Computed values

Nb2MnSi6 [C222], under biaxial strain of +3% in the (001) plane, other dimensions fixed by DFT (PBE) -> total magnetic moment per atom 0.11 Bohr magnetons per atom
Li12Mn4SO11 [Amm2] by DFT (PBEsol) (remark: not the ground state) -> total magnetic moment per atom 0.56 Bohr magnetons per atom
WFeCu2Sb2 [P4mm], +1.5% uniaxial strain along [110] by DFT (PBE) -> total magnetic moment per atom 0.00 Bohr magnetons per atom
GaVCGe [P3m1], at 1.5 GPa by revPBE (remark: doubtful) -> total magnetic moment per atom 0.19 Bohr magnetons per atom
V2Sn2S7Se [Cm], FM state by revPBE -> total magnetic moment per atom 0.16 Bohr magnetons per atom
Cu2CoSiO4 [Pmn21] by PBE+U -> total magnetic moment per atom 0.38 Bohr magnetons per atom
MoSnO4 [Pmn21] by DFT (PBEsol) -> total magnetic moment per atom 0.33 Bohr magnetons per atom
EuCaMn4P4 [P2/m], +0.8% (001) biaxial strain by DFT (PBE) -> total magnetic moment per atom 1.50 Bohr magnetons per atom
Pb2HfRuO6 [C2/m] by r²SCAN+rVV10 -> total magnetic moment per atom 0.20 Bohr magnetons per atom
VPtS2Se2 [C2/m] by DFT-LDA -> total magnetic moment per atom 0.19 Bohr magnetons per atom
MnFeCo2 [P4mm], -1% [100] uniaxial strain by WC (remark: doubtful) -> total magnetic moment per atom 0.74 Bohr magnetons per atom
Sr2HfRuO6 [I4/m] by AM05 -> total magnetic moment per atom 0.20 Bohr magnetons per atom